Computed values

Compound, Space group, Functional, Result
monoclinic La6AsPSe4, No. 12, PBEsol, density of states within about 0.4 eV of the Fermi level 0.486 states/eV per atom
monoclinic InAlGa2As3Sb, No. 8, HSE06, calculated band gap 0.97 eV